Simulation summary

With PBE0-D3(BJ)//ωB97X-D3(BJ), we obtain for gaseous ZrCl2(OEt)⁻ (singlet, anion of: dichloro(ethoxo)zirconium) a S–T gap E_triplet − E_singlet (without ZPVE) of 0.09 eV. With r2SCAN on r2SCAN+rVV10 geometries, we obtain for a Si atom (bonded to O and 3 C) of intact adsorbed SiMe3(OMe) on dehydrated amorphous SiO₂ with strained, exposed Si sites and 1.4 free OH/nm² (adsorbate coverage of 0.69 per nm²) (remark: one small patch, and a learned potential made the glass; the surface is metastable, as it has a lower form) an initial-state Bader charge of Si (no core hole) of 2.87 e, a Bader charge of Si with the core hole (hole charge included) of 2.07 e and an adsorbate's uptake of Bader electrons in response to core ionisation (overstates the charge transfer) of 0.09. With ωB97M-V/SMD//B3LYP-D4 with no outer waters, we obtain for the aqueous conversion of [Cu(H2PO4)(H2O)3] (roughly tetrahedral, singlet, ligand bound by 1 phosphoryl O, protonated at phosphoryl O ×2) to [Cu(H2PO4)(H2O)2] (T-shaped, singlet, ligand bound by 1 phosphoryl O, protonated at phosphoryl O ×2) (balanced by liquid water; ligand, in any protonation state: phosphate) (remark: not checked against measurements) a change in standard Gibbs free energy at 25 °C of -12.8 kJ/mol. Calculations on a Pbcn TiO₂ (100) slab model (α-PbO₂ prototype, 6 cation layers, no substrate) (hkl relative to a 4.5 Å × 5.5 Å × 4.9 Å cell, unpassivated) with r2SCAN+rVV10 (remark: not checked against measurements; the k-mesh can miss a band edge) yield an ionisation energy I (mean of top and bottom faces) of 8.12 eV, an average electron affinity (EA) of the top and bottom surfaces of 5.15 eV and a calculated electronic band gap (counting any surface states) of 2.98 eV. Calculations on a surface Rh atom (bonded to 9 Rh, and to Si of the adsorbate; level with the adsorbate-free surface's top heavy atom; one of 2 alike) beside reacted Si2Cl6 (split into 2 × Cl2Si (on Rh) and 2 × Cl (on Rh)) on bare Rh(111) (coverage 1.01 per nm²) with r2SCAN ΔSCF on r2SCAN+rVV10 geometries (remark: its lab check passed, but had no case like this; other products may be lower) yield a Rh 3d5/2 core-level binding energy (CLBE, Fermi-level reference, aligned to one measured peak) of 307.04 eV, a Rh 3d5/2 BE shift from the substrate signal of -0.18 eV, an initial-state component of the Rh 3d5/2 binding energy shift with respect to the substrate line of -0.46 eV and a final-state contribution to the Rh 3d5/2 core-level shift relative to the substrate peak of 0.28 eV. Calculations on In–P oxidation by HO₂⁻(aq) in InP modeled as the In(OH)₂(H₂O)-PH₂ cluster (reactants plus 3 explicit H2O, etchant conc. 1 M, multistep oxidative route) with ωB97M-V/SMD//B3LYP-D4 (remark: this method missed its lab check; includes the metal's uptake of water; the metal may hold too few waters) yield a reactant complex (RC) electronic energy relative to infinitely separated reactants of -113.5 kJ/mol, an electronic energy of the first intermediate relative to the separated reactants (with the bond whole and no new group other than water on the metal after the oxidant has split) of -430.6 kJ/mol, a relative electronic energy of TS2 (In–O bond forming, separated reactants = 0) of -418.9 kJ/mol, an electronic energy of the second intermediate relative to the separated reactants (with the bond whole and a new group other than water on the metal after the oxidant has split) of -421.2 kJ/mol, an E(TS3) − E(separated reactants) for the step with 2 H transfers of -377.0 kJ/mol and an electronic energy of the third intermediate relative to the separated reactants (with the bond whole and a new group other than water on the metal after the oxidant has split) of -394.5 kJ/mol. With r2SCAN, we obtain for an O atom (of a hydroxyl; neighbours Zn at 2.08 Å (which has 4 O), In at 2.22 Å (6 O), Zn at 2.26 Å (5 O); H at 0.969 Å; 0.97 Å from the defect) at interstitial H (charge -1; as a hydroxyl; nearest metals Zn at 2.4 Å, Zn at 2.5 Å, In at 2.6 Å, Zn at 3.0 Å and Ga at 3.4 Å) in InGaZnO₄ (amorphous) (remark: such values missed their lab check; a learned potential made the glass; metals trap two of the electrons, and in HSE06 such forms are almost never as stable as charge +1) a C_Q(¹⁷O) of -6.64 MHz and a quadrupolar asymmetry parameter η_Q of 0.56. With scalar-relativistic r2SCAN, we obtain for an isolated pair of neutral He and Ga atoms (lowest electronic state found, spin-unrestricted) a net unpaired electron count at an internuclear distance of 0.3 Å of 3, a net unpaired electron count at an internuclear distance of 0.35 Å of 3, a net unpaired electron count at an internuclear distance of 0.4 Å of 3, a net unpaired electron count at an internuclear distance of 0.45 Å of 3, a net unpaired electron count at an internuclear distance of 0.5 Å of 3 and a net unpaired electron count at an internuclear distance of 0.6 Å of 1. With r2SCAN, we obtain for interstitial nitrogen (Nᵢ) in B-ditantalum pentoxide (space group C2/c) (remark: this charge state isn't settled) a Bader charge of the N atom in charge state +3 of 0.61 e, a Bader charge of the N atom in charge state 0 of -0.51 e, a Bader charge of the N atom in charge state -1 of -0.90 e and a Bader charge of the N atom in charge state -3 of -1.49 e. With B2GP-PLYP-D3(BJ)//ωB97X-D3(BJ), we obtain for the gas-phase dissociation ZrH3 → ZrH2 + H (remark: not checked against measurements) a bond dissociation energy (BDE) at 0 K of 3.05 eV. Calculations on Y2CH2 (space group P-3m1) (r2SCAN structure) with r2SCAN + spin-orbit coupling + Boltzmann transport with a constant mean free path (remark: not checked against measurements) yield a three-axis average of the transverse orbital MR at a field-mean free path product of 100 T nm of 1.4 %, a three-axis average of the transverse orbital MR at a field-mean free path product of 1000 T nm of 97 %, an orbital contribution to the longitudinal magnetoresistance at Bλ = 100 T nm, averaged over x, y and z of 0.30 % and an orbital contribution to the longitudinal magnetoresistance at Bλ = 1000 T nm, averaged over x, y and z of 8.8 %. Calculations on ordinary oxygen site in the vicinity of the interface of amorphous HfO₂ on amorphous InGa₃Zn₂O₈ (1.4 Å into the amorphous InGa3Zn2O8 from interface 1, total charge +1, reaction: O-H → H on another O, sought towards the channel's middle) with r2SCAN (remark: one path at one site in one model; an end point may not be fully relaxed; the products have a lower arrangement; only H's modes are counted; not checked against measurements) yield a ΔZPE of the forward barrier for H of -0.132 eV, a forward-barrier shift from zero-point motion with deuterium of -0.093 eV, a zero-point shift of the backward barrier, protium of -0.140 eV, a zero-point energy correction to the reverse barrier for deuterium of -0.099 eV, a ΔE_ZPE (reaction, H) of 0.009 eV and a ZPE correction to ΔE_rxn with D in place of H of 0.006 eV. Calculations on gaseous FCN (name: cyanogen fluoride) with binary-encounter-Bethe (BEB) theory on Hartree-Fock orbitals with an ωB97M-V threshold (remark: not checked against measurements) yield a Maxwell-averaged electron ionisation rate coefficient ⟨σv⟩ at T_e = 2 eV of 2.3e-17 m³/s, a Maxwell-averaged electron ionisation rate coefficient ⟨σv⟩ at T_e = 3 eV of 3e-16 m³/s, a Maxwell-averaged electron ionisation rate coefficient ⟨σv⟩ at T_e = 5 eV of 2.8e-15 m³/s and a Maxwell-averaged electron ionisation rate coefficient ⟨σv⟩ at T_e = 10 eV of 1.9e-14 m³/s. With PBEsol on rescaled r2SCAN geometries, we obtain for interstitial sulfur (Sᵢ) in intermetallic IrAl (space group Pm-3m) (at 1 bar S₂, assuming no compound formation) (remark: not checked against measurements; the real crystal is probably full of vacancies, unlike this ideal one; the small cell strains the interstitial, raising its energy) a log10 of the sulfur solubility (atoms per host atom) at 100 °C of -79.1, a log10 of the sulfur solubility (atoms per host atom) at 400 °C of -45.8 and a log10 of the sulfur solubility (atoms per host atom) at 800 °C of -30.3. With r2SCAN-D4/SMD//B3LYP-D4, we obtain for the aqueous cleavage of the Si-N bond of Si(NH2)(OH)2-NH2 (a cluster model of silicon nitride) by water (helped by H3PO4) (3 further explicit waters, etchant at 1 mol/L, associative path) (remark: this method missed its lab check) a complexation free energy at 25 °C (reactant complex minus separated reactants) of -22.9 kJ/mol, an activation free energy from the separated reactants to the first transition state (Si–O bond formation) at 25 °C of -5.8 kJ/mol, a Gibbs free energy at 25 °C of adduct intermediate Int1 referenced to the infinitely separated reactants of -22.0 kJ/mol, a free energy of the hydrogen-transfer transition state TS2 with respect to the isolated reactants at 25 °C of -22.4 kJ/mol, a Gibbs energy ΔG of the 2nd intermediate (addition complex) relative to the infinitely separated reactants at 25 °C of -26.4 kJ/mol and a free energy at 25 °C of the third activated complex (2 hydrogen transfers) with the separated reactants taken as zero of -23.5 kJ/mol. With r2SCAN+rVV10, we obtain for wurtzite-type GaN doped with beryllium on 2.08% of the cation sites and oxygen on 2.08% of the anion sites (fully relaxed Ga₄₇BeN₄₇O supercell, one special quasi-random structure) (remark: not checked against measurements) an ε_⊥(0) relative to c at fixed strain of 9.70 and a static dielectric tensor component ε_33 at fixed strain of 10.55.